Simulation summary

1. polycrystalline fluorite NiSi2 interconnect line with a 1 nm nonconducting liner, trench twice as deep as wide, 295 K, diffuse walls, grains as long as the conductor is wide: r2SCAN + a Boltzmann-Landauer line model (remark: not checked against measurements; some of the line model's inputs missed their lab checks; the comparison may favor copper; the grain boundaries' resistance may not be converged) resistance normalized to a Cu line with a 1 nm liner at 10 nm trench width 7.64, resistance normalized to a Cu line with a 1 nm liner at 20 nm trench width 7.40, resistance normalized to a Cu line with a 1 nm liner at 50 nm trench width 7.26
2. a polycrystalline hcp Ru interconnect line with no liner, trench twice as deep as wide, 295 K, diffuse walls, grains as long as the conductor is wide: r2SCAN + a Boltzmann-Landauer line model (remark: not checked against measurements; some of the line model's inputs missed their lab checks; the comparison may favor copper; the functionals differ widely on the bulk resistivity; the grain boundaries' resistance may not be converged) resistance normalized to a Cu line with a 1 nm liner at 10 nm trench width 1.37, resistance normalized to a Cu line with a 1 nm liner at 20 nm trench width 1.97, resistance normalized to a Cu line with a 1 nm liner at 50 nm trench width 2.72
3. polycrystalline CsCl-type RuAl interconnect line with no liner, trench twice as deep as wide, 295 K, diffuse walls, grains as long as the conductor is wide: r2SCAN + a Boltzmann-Landauer line model (remark: not checked against measurements; some of the line model's inputs missed their lab checks; the comparison may favor copper; the grain boundaries' resistance may not be converged; a grain boundary is taken without spin, though a magnetic state lies lower; another form of a grain boundary would change it) resistance normalized to a Cu line with a 1 nm liner at 10 nm trench width 2.04, resistance normalized to a Cu line with a 1 nm liner at 20 nm trench width 2.68, resistance normalized to a Cu line with a 1 nm liner at 50 nm trench width 3.30
4. polycrystalline fcc Ir interconnect line with no liner, trench twice as deep as wide, 295 K, diffuse walls, grains as long as the conductor is wide: r2SCAN + a Boltzmann-Landauer line model (remark: not checked against measurements; some of the line model's inputs missed their lab checks; the comparison may favor copper; the functionals differ widely on the bulk resistivity) resistance normalized to a Cu line with a 1 nm liner at 10 nm trench width 1.06, resistance normalized to a Cu line with a 1 nm liner at 20 nm trench width 1.49, resistance normalized to a Cu line with a 1 nm liner at 50 nm trench width 2.02